First-principles data

Formula & Space group & Case & Method & Remark & Result \\
\hline
MoMgZn2 & P4/mmm & on the lattice of MoAgZn2 & r2SCAN+SOC & - & density of states within about 0.2 eV of the Fermi energy 0.455 states/eV per atom; mean Fermi velocity ⟨v_F⟩ 5.764 10⁵ m/s \\
MgGa2Se2Te2 & C2, #5 & +2% isotropic strain within the (100) plane & MACE-MPA-0 (machine-learned potential) & - & elastic strain energy 3.391 meV atom⁻¹; mean in-plane stress (negative in compression) 0.887 GPa \\
Cu2TlInSe4 & I-4, #82 & - & HSE06 & - & calculated energy gap 0.15 eV \\
ScGe2NbO8 & I-4 & - & HSE06 & - & E_f -2.46 eV per atom \\
Sr2SiF8 & C2/m, #12 & +3% axial strain along [001] at fixed cross-section & LDA & - & elastic strain energy 5.765 meV atom⁻¹; σ (uniaxial, tension positive) 4.393 GPa \\
Mg2NBr & R3m, #160 & - & GW (G0W0@r2SCAN) & - & calculated E_g^dir 3.413 eV \\
BaLaCoO4 & I4mm, #107 & - & PBEsol & - & total magnetic moment per atom 0.35 μ_B/atom \\
Nb2VAlN2 & Imm2, #44 & - & r2SCAN+SOC & - & calculated energy gap 0.00 eV \\
lithium triniobate & Cm, #8 & - & r2SCAN & - & minimum first-shell coordination distance d_min of Li 1.874 Å; d_max from Li to its first coordination shell 2.164 Å \\
ordered AlAs0.2Sb0.8 & R3m, #160 & - & MACE-MPA-0 (machine-learned potential) & without LO-TO splitting & highest phonon wavenumber at q = 0 (without LO–TO splitting) 318 1/cm \\
Ca6SnPbNF & F-43m, #216 & - & HSE06 & - & mass per unit volume 4.180 g/cc; average nearest-neighbor distance ⟨d_NN⟩ 2.606 Å; unit-cell parameter a 9.839 Å; average bond length from Pb to its 12 closest atoms 3.480 Å; average bond length from Sn to its 12 closest atoms 3.480 Å \\
Rb3K3Hg3TeSe2 & Imm2, #44 & - & r2SCAN & - & maximum zone-centre phonon frequency ω_max of the modelled cell 119.1 1/cm; enthalpy of mixing ΔH_mix from the F-43m end members RbKHgTe and RbKHgSe -0.257 meV atom⁻¹ \\